Simulation summary

| Crystal | Symmetry | Functional | Lowest Γ-point phonon frequency excluding acoustic modes (imaginary reported as negative) [cm^-1] |
|---|---|---|---|
| rhombohedral Cd3HgS2Se2 | #160 | LDA | 22.11 |
| orthorhombic AuS2I | #20 | PET-OMat-S+D3(BJ) (machine-learned potential) | 37.72 |